First-principles data

rhombohedral LiNbO3 [R3c] (-0.5% equibiaxial strain in (10-10)) was studied in GGA-PBEsol, where its ΔE vs. the undeformed cell equals 0.494 meV/atom and its mean biaxial stress (tension positive) equals -1.263 GPa. Within MACE-MPA-0 (machine-learned potential), Al5P2As3 [I-4m2] (uniaxial strain ∥ [100]: +2%) is found to have a ΔE vs. the undeformed cell of 2.890 meV/atom and an applied uniaxial stress (σ > 0 for tension) of 2.078 GPa. HfZr3O8 [I-42m] (uniaxial [001] strain of +1.5%, laterally clamped) was studied in SevenNet-0+D3(BJ) (machine-learned potential), where its ΔE vs. the undeformed cell equals 1.799 meV/atom and its applied uniaxial stress (σ > 0 for tension) equals 3.328 GPa. Within GGA-PBEsol, ZrRuN2 [R-3m] (+3% uniaxial strain along [11-20], other dimensions held) is found to have a ΔE vs. the undeformed cell of 16.54 meV/atom and an applied uniaxial stress (σ > 0 for tension) of 16.76 GPa. Within SevenNet-0 (machine-learned potential), Fe3Co3S8 [R-3m] (-1.5% equibiaxial strain in (0001)) is found to have a ΔE vs. the undeformed cell of 2.214 meV/atom and a mean biaxial stress (tension positive) of -1.598 GPa. Ti2CN [P4/mmm] (uniaxial [100] strain of +1.6%, laterally clamped) was studied in GFN1-xTB (tight binding), where its ΔE vs. the undeformed cell equals 3.328 meV/atom and its applied uniaxial stress (σ > 0 for tension) equals 6.432 GPa. HfTiO4 [I-4m2] (+2% equibiaxial strain in (001)) was studied in GGA-PBEsol, where its ΔE vs. the undeformed cell equals 8.728 meV/atom and its mean biaxial stress (tension positive) equals 5.758 GPa. Within rev-vdW-DF2, ReNCl4 [I4] (+2.4% uniaxial strain along [001]) is found to have a ΔE vs. the undeformed cell of 2.147 meV/atom and an applied uniaxial stress (σ > 0 for tension) of 1.257 GPa. LuYOsMg [F-43m] (uniaxial [110] strain of +1.6%, laterally clamped) was studied in PET-OMat-S (machine-learned potential), where its ΔE vs. the undeformed cell equals 2.117 meV/atom and its applied uniaxial stress (σ > 0 for tension) equals 1.945 GPa. Within rigid-ion Morse (force field), SnSiO4 [Cmmm] (+1% biaxial strain in the (001) plane) is found to have a ΔE vs. the undeformed cell of 3.028 meV/atom and a mean biaxial stress (tension positive) of 4.722 GPa. Within GGA-PBE, Cd7SSe2Te4 [Cm] (+0.8% equibiaxial strain in (001)) is found to have a ΔE vs. the undeformed cell of 0.420 meV/atom and a mean biaxial stress (tension positive) of 0.327 GPa. Within GGA-PBE, a sheet of PbZnSe2 (+3% biaxial strain in its plane) is found to have a ΔE vs. the undeformed cell of 13.97 meV/atom and a mean in-plane stress (σxx + σyy)/2 (negative in compression) of 2.003 N/m.